At the PBEsol level, Si: the Si(001) surface with 1 Cl, 1 Ge and 3 H added, structure 4f4ab0 shows an energy from the start of -0.65 eV.

According to PBEsol, SiO2: α-quartz with 2 N and 1 O added, structure c78e56 has an energy from the start of -9.54 eV.

At the r2SCAN level, HfO2: polar orthorhombic HfO2 with 1 C, 1 Ti and 1 H added, and 1 Hf removed, in charge state +1, structure e1f27e shows an energy from the start of -0.26 eV.

At the PBEsol level, SiC: 4H-SiC with 2 C added, structure afda67 shows an energy from the start of 2.96 eV.

According to PBEsol, Cu: the Cu(111) surface with 1 Cu, 2 O and 1 S added, structure 4197ae has an energy from the start of -0.84 eV.

At the PBEsol level, WSe2: monolayer WSe2 with 3 Si added and 2 Se removed, structure a5fb7b shows an energy from the start of 0.79 eV.

According to PBEsol, AlN: AlN with 2 B and 1 Si added, and 2 Al removed, in charge state +2, structure 24f4db has an energy from the start of -2.50 eV.

According to PBEsol, ZrO2: monoclinic ZrO2 with 1 Cl, 1 Nb and 1 O added, and 1 Zr removed, structure 33f4cc has an energy from the start of -0.38 eV.